First-principles data

crystal & symmetry & system & functional & remark & result \\
\hline
rhombohedral lutetium cobalt oxide (LuCoO$_2$) & R$\bar{3}$m & - & r2SCAN+U & - & atomic volume 15 A^3/atom \\
orthorhombic Sr-Pt-Zn compound Sr$_3$Pt$_3$Zn & Cmcm & - & r²SCAN & - & shear modulus 28.4 GPa; Young's modulus (Y) 74.5 GPa; negative ratio of transverse to axial strain 0.31; theoretical density 8.85 g/cm³; bulk modulus −V(∂P/∂V) 65.5 GPa; universal anisotropy index (5G_V/G$_R$ + K$_V$/K$_R$ − 6) 0.10 \\
Sc4CoPt3 & I4/mmm & - & r²SCAN & - & average Bader charge of Sc 1.63 e; average Bader charge of Co -0.78 e; average Bader charge of Pt -1.91 e \\
orthorhombic cesium cobalt chromium sulfide (Cs$_2$CoCrS$_4$) & Fddd & - & r²SCAN & - & mean atomic spin moment of cobalt including its induced spin density 2.61 μB; mean atomic spin moment of chromium including its induced spin density 1.61 μB \\
cubic vanadium gallium antimonide (V$_6$GaSb) & Pm$\bar{3}$ & - & r²SCAN & - & total spin magnetization with SOC 1.07 μB per formula unit \\
tetragonal NiO$_6$PtSb & P4$_2$nm & - & r2SCAN+U & - & volume dependence of the magnetic moment, ∂ln m/∂ln V 0.00; bulk modulus −V(∂P/∂V) 208 GPa \\
orthorhombic Zr-Ga compound Zr$_5$Ga & Cmmm & - & r²SCAN & - & ω$_p$ 3.17 eV; rms electron group velocity at E$_F$ 2.71 ×10⁵ m/s; resistivity–mean free path product (ρλ) 14.2 ×10⁻¹⁶ Ω m²; lowest plasma frequency ω$_p$ 3.13 eV; plasma frequency along the direction where it is highest 3.19 eV; ρλ along the most favorable axis 12.9 ×10⁻¹⁶ Ω m² \\
hexagonal AuC$_2$PZr$_4$ & P$\bar{6}$m2 & - & r²SCAN & - & heat of formation -1.0 eV atom⁻¹ \\
half-Heusler BiNiSc & - & - & r2SCAN with spin–orbit coupling & - & r2SCAN band gap with spin-orbit coupling 0.21 eV \\
monoclinic zirconium cobalt phosphide (ZrCoP) & P2$_1$/m & - & r²SCAN & - & bulk resistivity times mean free path along the axis where the product is largest 53.5 ×10⁻¹⁶ Ω m² \\
BaCuIrO6 & C2 & 193Ir Mössbauer spectrum & r²SCAN & - & δ(Ir) relative to metallic Ir 1.62 mm/s \\
tetragonal titanium zinc antimonide (Ti$_{10}$ZnSb$_5$) & I422 & - & r²SCAN & - & absorption cross section per unit volume of a small sphere in water from 400 to 700 nm 16 μm²/μm³; absorption cross section per unit volume of a small sphere in water from 700 to 1350 nm 5.9 μm²/μm³ \\
monoclinic KCu(HSeO$_3$)$_2$Br & P2/c & - & r2SCAN+U & - & heat of formation -1.1 eV atom⁻¹ \\
rhombohedral Ca-Cu-Ga compound CaCuGa$_2$ & R$\bar{3}$m & - & r²SCAN & - & heat of formation -0.4 eV atom⁻¹ \\
tetragonal yttrium telluride (YTe$_2$) & P4/nmm & - & r2SCAN+rVV10 & metallic, and in good metals electrons carry most of the heat & κ$_e$ at 300 K (Wiedemann–Franz, PBEsol+SOC) 25 W/(m·K); Pugh's ductility index (B/G) 2.32; longitudinal elastic wave velocity (v$_l$) 3.93 km/s; transverse wave speed c$_T$ 2.06 km/s; average sound speed v$_{avg}$ 2.30 km/s; Debye temperature θ$_D$ 223 K; minimum phonon thermal conductivity 0.47 W/(m·K) \\
triclinic C$_{16}$H$_{12}$N$_6$S$_4$Zn & P$\bar{1}$ & - & r2SCAN+rVV10 & - & V$_{zz}$(Zn) 1.11 ×10²¹ V/m²; asymmetry parameter of the electric field gradient at Zn 0.16; magnitude of e²qQ/h at the Zn site 3.29 MHz; max. NQR freq. (Zn) 0.982 MHz \\